Crystal  System  Method  Remark  Result
Ru(0001) (clean surface)  reaction RuO4 → RuO3* + O* at a full inhibitor layer of diethyl sulfide (bound by Et2S → C2H5S* + C2H5*; 2.5 per nm²), less one molecule per cell,, 1.57 nm² slab cell, gas phase at 10 Pa  transition-state theory on rev-vdW-DF2//r2SCAN+rVV10  not checked against measurements; a structure isn't fully relaxed; from a constrained structure, not a true saddle; the inhibitors move aside, over an unknown barrier; the product can fall back, so it assumes a further step that takes 1 s; with estimated vibrations  log10 of the net rate per site in s⁻¹, ignoring competing reactions (150 °C) 1.6; log10 of the net rate per site in s⁻¹, ignoring competing reactions (250 °C) 1.4; log10 of the net rate per site in s⁻¹, ignoring competing reactions (350 °C) 1.3
bare W(110)  isopropoxodimethylaluminium adsorbed on a full inhibitor layer of aniline (bound by aniline → C6H6N* + ½ H2; 2.7 per nm²), 1.48 nm² cell, gas at 10 Pa  transition-state theory on rev-vdW-DF2//r2SCAN+rVV10  not checked against measurements; with estimated vibrations  log10 of the equilibrium fractional coverage by the intact molecule, ignoring reactions (250 °C) -5.3
Co(0001) (clean surface)  reaction C4H10O3P* → C4H10O2P* + O* at a full inhibitor layer of butylphosphonic acid (bound by BuPO3H2 → PC4H10O3* + ½ H2; 5.4 per nm²), cell footprint 1.47 nm²  RPBE//r2SCAN+rVV10  r2SCAN+rVV10 missed its lab check on layers' densities and losses; the products may lie far above their lowest places  reaction energy (to the adsorbed products) 1.92 eV
bare TiN(100) surface  reaction Ru(tmm)(CO)3 → Ru(tmm)(CO)2* + CO* (Ru(tmm)(CO)3 = tricarbonyl(trimethylenemethane)ruthenium) at a full inhibitor layer of benzoic acid (bound by PhCOOH → C7H5O2* + ½ H2; 5.6 per nm²), less one molecule per cell,, 1.78 nm² slab cell, gas phase at 10 Pa  transition-state theory on rev-vdW-DF2//r2SCAN+rVV10  not checked against measurements; from a constrained structure, not a true saddle; other bonds change too; the final products' energy is unknown; with estimated vibrations  log10 of the net rate per site in s⁻¹, ignoring competing reactions (150 °C) -50.8; log10 of the net rate per site in s⁻¹, ignoring competing reactions (250 °C) -41.6; log10 of the net rate per site in s⁻¹, ignoring competing reactions (350 °C) -35.3
Cu(110) (clean surface)  reaction [C5H14NSi]* + HfCl4 → Cl* + [C5H14NSi]HfCl3* at a full inhibitor layer of (dimethylamino)trimethylsilane (bound by SiMe3(NMe2) → SiC5H14N* + ½ H2; 1.9 per nm²), cell footprint 1.08 nm²  r2SCAN+rVV10  not checked against measurements  reaction energy (from the separated reactants to the adsorbed products) -1.06 eV
Cl/NH-terminated β-Si₃N₄(0001) (6.0 Cl nm⁻², 6.0 NH nm⁻²)  reaction Cl* + MoF6 → F* + MoF5Cl, cell footprint 1.50 nm²  HSE06-D3(BJ)//r2SCAN+rVV10  not checked against measurements  reaction energy (from the separated reactants to the adsorbed products) -0.67 eV; reaction energy (from the separated reactants to the separated products) -0.26 eV; desorption energy of the gaseous product 0.41 eV
amorphous HfO₂ surface with an OH density of 6.7 nm⁻²  reaction O-H* + InMe3 → O-InMe2* + CH4 (InMe3 = trimethylindium) at a full inhibitor layer of aniline (bound by aniline + OH* → C6H6N* + H2O; 4.2 per nm²), less one molecule per cell,, cell footprint 1.19 nm²  rev-vdW-DF2//r2SCAN+rVV10  not checked against measurements; one patch of a glass that a learned potential made  transition-state energy (relative to the separated reactants) -0.11 eV; activation barrier (from the adsorbed state) 0.51 eV; shift of the transition-state energy by the inhibitor (inhibited less uninhibited surface, each at its best site) 0.45 eV; reaction energy (from the separated reactants to the adsorbed products) -1.86 eV; reaction energy (from the separated reactants to the separated products) -1.68 eV
amorphous SiO₂ surface with an OH density of 4.1 nm⁻²  reaction O-[C3H9Si]* + NiCp2 → O-Ni(C5H5)* + [C3H9Si]C5H5 (NiCp2 = bis(cyclopentadienyl)nickel) at a full inhibitor layer of (dimethylamino)trimethylsilane (bound by SiMe3(NMe2) + H* → SiC3H9* + C2H7N; 2.8 per nm²), 1.45 nm² slab cell, gas phase at 10 Pa  transition-state theory on rev-vdW-DF2//r2SCAN+rVV10  not checked against measurements; its electronic state is in doubt; one patch of a glass that a learned potential made; the slab has a lower form; with estimated vibrations  log10 of the net rate per site in s⁻¹, ignoring competing reactions (150 °C) -34.4; log10 of the net rate per site in s⁻¹, ignoring competing reactions (250 °C) -27.8; log10 of the net rate per site in s⁻¹, ignoring competing reactions (350 °C) -23.3
wurtzite-structure (B4) CoO(0001) with 5.7 bridging OH per nm², standing in for the native oxide of cobalt  reaction O-H* + HfCl4 → O-HfCl3* + HCl at a full inhibitor layer of (dimethylamino)trimethylsilane (bound by SiMe3(NMe2) + H* → SiC3H9* + C2H7N; 2.8 per nm²), less one molecule per cell,, cell footprint 1.40 nm²  optB88-vdW//r2SCAN+rVV10  not checked against measurements; this method nearly closes the oxide's gap  reaction energy (from the separated reactants to the separated products) -1.76 eV
product state of O-H* + Mo(cht)(CO)₃ → O-Mo(CO)₃(cht·H)* on amorphous TiO₂ with 4.1 OH per nm²  reaction Mo(CO)3(cht·H)* + H2 → Mo(CO)2(cht·H)(H2)* + CO, 1.46 nm² slab cell, gas phase at 10 Pa  transition-state theory on ωB97M-V//r2SCAN+rVV10  not checked against measurements; a lower path may exist; one patch of a glass that a learned potential made; the ligand could probably leave far faster unaided  Arrhenius activation energy of the reaction from the adsorbed state (250 °C) 0.75 eV; log10 of the rate constant of the reaction from the adsorbed state in s⁻¹ (250 °C) 9.9; log10 of the reaction probability per collision (250 °C) -6.5
Si₀.₅Ge₀.₅(100) with Si–Ge dimers each carrying OH on the Si and H on the Ge, the OH alternating sides along the row  reaction O-[C3H9Si]* + Hf(NMe2)4 → O-Hf(NMe2)3* + [C3H9Si]NMe2 (Hf(NMe2)4 = tetrakis(dimethylamido)hafnium) at a full inhibitor layer of (dimethylamino)trimethylsilane (bound by SiMe3(NMe2) + H* → SiC3H9* + C2H7N; 3.3 per nm²), less one molecule per cell,, cell footprint 1.22 nm²  r2SCAN+rVV10  not checked against measurements; from a constrained structure, not a true saddle; one random arrangement of the alloy  transition-state energy (relative to the separated reactants) 1.52 eV; activation barrier (from the adsorbed state) 2.31 eV
Mo(110) (clean surface)  reaction Ru(acac)2(CO)2 → C12H13O6Ru* + H* (by C-H scission; Ru(acac)2(CO)2 = bis(acetylacetonato)dicarbonylruthenium), 1.54 nm² slab cell, gas phase at 10 Pa  transition-state theory on optB88-vdW//r2SCAN+rVV10  r2SCAN+rVV10 missed its lab check on sticking probabilities; a lower path may exist; the adsorbed molecule has a nearly broken bond; with estimated vibrations  log10 of the net rate per site in s⁻¹, ignoring competing reactions (150 °C) 4.1; log10 of the net rate per site in s⁻¹, ignoring competing reactions (250 °C) 4.1; log10 of the net rate per site in s⁻¹, ignoring competing reactions (350 °C) 4.0; log10 of the net rate per site in s⁻¹, ignoring competing reactions (450 °C) 4.0
OH-terminated a-MoO₃ (4.1 OH/nm²) as a model for molybdenum native oxide  reaction Mo(MeCp)(CO)2(NO) → Mo(MeCp)(CO)(NO)* + CO (Mo(MeCp)(CO)2(NO) = dicarbonyl(methylcyclopentadienyl)(nitrosyl)molybdenum), 1.46 nm² slab cell, gas phase at 10 Pa  transition-state theory on optB88-vdW//r2SCAN+rVV10  r2SCAN+rVV10 missed its lab check on sticking probabilities; an upper limit; from a constrained structure, not a true saddle; one patch of a glass that a learned potential made; other bonds change too; with estimated vibrations  log10 of the net rate per site in s⁻¹, ignoring competing reactions (150 °C) 2.1; log10 of the net rate per site in s⁻¹, ignoring competing reactions (250 °C) 2.2; log10 of the net rate per site in s⁻¹, ignoring competing reactions (350 °C) 2.0; log10 of the net rate per site in s⁻¹, ignoring competing reactions (450 °C) 1.8
hydroxylated rutile SnO2(110), with 4.7 terminal OH and 4.7 bridging OH per nm²  MoOCl4 adsorbed, 1.29 nm² cell  r2SCAN+rVV10  not checked against measurements; a lower, reacted state exists; includes a surface proton's move; sensitive to the slab's thickness  molecular adsorption energy (negative if bound) -1.26 eV
bare Ir(111)  tetrakis(dimethylamido)hafnium adsorbed on a full inhibitor layer of aniline (bound by aniline → aniline*; 1.3 per nm²), 1.59 nm² cell  r2SCAN+rVV10  not checked against measurements  molecular adsorption energy (negative if bound) -1.36 eV
amorphous Al₂O₃ surface with an OH density of 7.2 nm⁻²  WCl5 adsorbed on a full inhibitor layer of acetylacetone (enol) (bound by Hacac + OH* → C5H7O2* + H2O; 3.6 per nm²), less one molecule per cell,, 1.11 nm² slab cell, gas phase at 10 Pa  transition-state theory on optB88-vdW//r2SCAN+rVV10  not checked against measurements; one patch of a glass that a learned potential made; the slab has a lower form; with estimated vibrations  log10 of the equilibrium fractional coverage by the intact molecule, ignoring reactions (400 °C) -4.3
(0001) face of AlN with NH₂ on three quarters of the surface aluminum atoms and NH₃ on the remainder, after MoO₂Br₂ converts one N-H* site to N-MoO₂Br* with loss of HBr  reaction MoO2Br* + H2 → MoHO2* + HBr, 1.00 nm² slab cell, gas phase at 10 Pa  transition-state theory on optB88-vdW//r2SCAN+rVV10  not checked against measurements; an unconfirmed saddle; the adsorbed by-product has given its proton to another atom; the polar slab has an unscreened field; the precursor's own reaction is doubtful; with estimated vibrations  log10 of the reverse rate constant in s⁻¹ (250 °C) 11.7